At the r2SCAN+rVV10 level, Cr2SrKRbO8 (space group R3m, no. 160) (+1.5% biaxial strain parallel to (0001)) shows a strain-induced change in total energy of 1.757 meV/atom and a mean in-plane stress (negative in compression) of 1.226 GPa.

According to DFT (r2SCAN), Cu2Pt3Mo (space group P4/mmm, no. 123) (-0.5% biaxial strain parallel to (001)) has a volume of 14.0 Å³ per atom.

At the DFT-PBEsol level, AgMg3Nb6 (space group Amm2, no. 38) (remark: without LO-TO splitting) shows a highest Γ-point phonon frequency of 279 cm-1.

According to HSE06+D3, Sn2TiZr2Se10 (space group P3m1, no. 156) (uniaxial [1-100] strain of -2.4%) has a volume of 25.2 Å³ per atom.

According to RPA@r2SCAN, In2CuAg (space group P-6m2, no. 187) has an E_f of 0.07 eV per atom.

According to DSH, TiInAgCu2Se4 (space group P-42m, no. 111) has a calculated direct band gap of 2.354 eV.

At the DD-r2SCANH level, Zr6Ag7F31 (space group R-3, no. 148) (uniaxial [11-20] strain of -1%) shows a calculated energy gap of 6.73 eV.

At the rev-vdW-DF2 level, Pb3MnO8 (space group R-3m, no. 166) shows a net spin moment of 0.25 μB per atom.

At the hybrid DFT (HSE06) level, WP (space group P63/mmc) (remark: doubtful: it includes the strain energy of another functional's geometry) shows an energy difference ΔE with respect to the Pnma phase of 766.3 meV/atom.

At the DFT (r2SCAN) level, Cu4CoTa (space group F-43m, no. 216) shows an average DOS within approximately ±0.2 eV of the Fermi level of 0.346 states/eV per atom.

At the DFT-PBEsol level, V3MoS6Se2 (space group C2/m, no. 12) shows a volume of 16.8 Å³ per atom.

At the hybrid DFT (HSE06) level, Ba3IrO6 (space group C2/m) (-2.4% biaxial strain in the (010) plane) shows a length of lattice vector a of 10.22 angstrom, a lattice parameter b of 6.231 angstrom, a cell length c of 6.147 angstrom, a crystallographic density D_x of 7.109 g/cm3, a ⟨d_NN⟩ of 2.132 angstrom and a shortest Ir–neighbor distance in the first coordination shell of 1.913 angstrom.

According to MACE-MPA-0 (machine-learned potential), Ag2SmGe2 (space group I4/mmm, no. 139) (+2% biaxial strain parallel to (001)) has a strain-induced change in total energy of 5.867 meV/atom and a mean in-plane stress (negative in compression) of 2.233 GPa.

At the PBEsol+DMFT level, Ni3GeS4 (space group Fmm2, no. 42) shows a largest long-lived d-shell local moment in the paramagnetic state of 0.288 Bohr magnetons, a largest equal-time local magnetic moment of any d shell of 1.071 Bohr magnetons and a quasiparticle mass renormalization of 1.822.

At the r2SCAN+D3(BJ) level, RhSi4O10 (space group P4/ncc, no. 130) shows an E_f of -2.40 eV per atom.

At the PET-OMat-S (machine-learned potential) level, Nb2WReS8 (space group Pm) (remark: doubtful: it includes the strain energy of another functional's geometry) shows an E_f of -0.88 eV per atom.

According to DFT (r2SCAN), Ag3Co3W2 (space group Amm2, no. 38) (at 2.5 GPa) has a length of lattice vector a of 4.315 angstrom, a lattice parameter b of 5.334 angstrom, a cell length c of 9.886 angstrom, a crystallographic density D_x of 12.67 g/cm3, a ⟨d_NN⟩ of 2.465 angstrom and a shortest Co–neighbor distance in the first coordination shell of 2.287 angstrom.

According to SevenNet-l3i5 (machine-learned potential), In2Au6Pd (space group C2/m, no. 12) (remark: without LO-TO splitting) has a highest Γ-point phonon frequency of 126 cm-1.

At the DFT (r2SCAN) level, RuFeO4 (space group I4_1md, no. 109) (lattice fixed to that of FeSbO4) (remark: doubtful) shows a calculated direct band gap of 0.410 eV.

According to DFT-PBEsol, HgIr3V2 (space group P4/mmm, no. 123) has an E_f of -0.27 eV per atom.

At the DFT (r2SCAN) level, Cs2MgI4 (space group P21/m) shows a wavenumber of the lowest-lying optical phonon at the Brillouin zone centre (negative if imaginary) of 13.36 cm-1.

At the DFT-PBEsol level, FePO (space group P2_1/c, no. 14) shows an average DOS within approximately ±0.4 eV of the Fermi level of 0.643 states/eV per atom, a degree of spin polarisation around E_F of -74.54 % and a maximum local spin moment of 0.984 Bohr magnetons.

At the DFT-PBEsol level, Mg2Hg2S3Te (space group R3m) shows a volume of 26.4 Å³ per atom.

According to SCAN, SnGe7 (space group P-4m2) has a volume of 24.2 Å³ per atom.

At the rev-vdW-DF2+SOC level, RuTi2PbO6 (space group Fm-3m, no. 225) (at 8 GPa) (remark: doubtful: a missing or small moment may come from starting with too little spin, or none) shows an average DOS within approximately ±0.2 eV of the Fermi level of 0.555 states/eV per atom and a maximum local spin moment of 0.001 Bohr magnetons.

At the DFT (r2SCAN) level, Cr5Se4 (space group I4/m, no. 87) shows an E_f of -0.17 eV per atom.

At the hybrid DFT (HSE06) level, Li2Au2SeS (space group C2/m) (-0.5% biaxial strain in the (010) plane) (remark: doubtful: two programs disagree under PBEsol) shows a calculated energy gap of 1.80 eV.

According to DFT (r2SCAN), Ti8SiGeC4S2 (space group Imm2, no. 44) (at 4 GPa) has an average DOS within approximately ±0.4 eV of the Fermi level of 0.351 states/eV per atom.

At the rev-vdW-DF2 level, Bi2S2Se (space group R3m, no. 160) shows an elastic modulus C13 of 21.06 GPa, an elastic modulus C33 of 37.78 GPa, an elastic modulus C44 of 21.70 GPa and a Poisson's ratio ν_H in the Hill approximation of 0.241.

At the MACE-MPA-0 (machine-learned potential) level, Zn7Rh (space group Fm-3m, no. 225) shows an E_f of -0.17 eV per atom.

According to DFT-PBEsol, Nb2V3Ru3 (space group Cmmm) has an average DOS within approximately ±0.2 eV of the Fermi level of 0.858 states/eV per atom.

At the hybrid DFT (HSE06) level, K2NiF4-type rubidium tetrafluorozincate shows a volume of 17.2 Å³ per atom.